First-principles data

According to r2SCAN meta-GGA, YSc2O4 [Cmcm] has a shear modulus μ of 101 GPa and an E of 257 GPa.
According to a fit to the RPA's screening (on r2SCAN's bands), monoclinic CaPdO2 [#12] has an inverse screening length of 1.44 Å⁻¹.
At the r2SCAN+rVV10 level, rhombohedral Ca2HfN2 [#166] shows a magnetic moment per atom of 0.0 μ_B/atom.
At the r2SCAN meta-GGA level, monoclinic SrLa2Nb2WO12 [#15] shows a shear modulus μ of 33 GPa and an E of 90 GPa.
According to PBE0, RbTlEr4Ta2W4O24 [P-1] (remark: 4f levels left out) has a calculated band gap of 6.3 eV.
According to AMSET (on r2SCAN's bands), SrGe2O5 [P-1] (wavelength: 193, thickness: 2000, diameter: 80, bias: 5, gap: HSE06, bands: semilocal) has an electron mobility in the photodiode of 92.1 cm² V⁻¹ s⁻¹ and a μh (photodiode) of 2.4 cm² V⁻¹ s⁻¹.
At the r2SCAN+D4 level, Hf2CI2 [P-3m1] shows a density ρ of 9.16 g/cm³, a formation energy ΔEcp relative to the most competing phases of 71 meV/atom and a Fermi-level density of states of 0.13 per eV per atom.
At the HSE06 hybrid DFT level, alpha-copper molybdate (temperature: 300) (remark: without scattering by spins) shows a largest principal value of the lattice thermal conductivity tensor at 300 K (HSE06, phonon BTE) of 1.65 W/mK, an isotopically pure mean κL at 300 K (HSE06, BTE) of 1.13 W/mK, a phonon thermal conductivity along a at 300 K from the BTE with HSE06 force constants of 1.65 W/mK, a HSE06 phonon thermal conductivity in the b direction at 300 K from Boltzmann transport theory of 0.98 W/mK and a c-axis κl at T = 300 K obtained by solving the BTE at the HSE06 level of 0.90 W/mK.
According to r2SCAN meta-GGA, orthorhombic Sc2ZnGa3Al9Si [#47] has a magnetic moment per atom of 0.0 μ_B/atom.
At the r2SCAN meta-GGA level, cubic HfZrFe4 [#216] shows a ΔHf of -0.2 eV per atom.
According to r2SCAN+rVV10, CuCrS2 [R3m] has a magnetic moment per atom of 0.0 μ_B/atom.
According to r2SCAN+rVV10, hexagonal Ra6Pt2TlBi [#174] has a B0 of 28 GPa.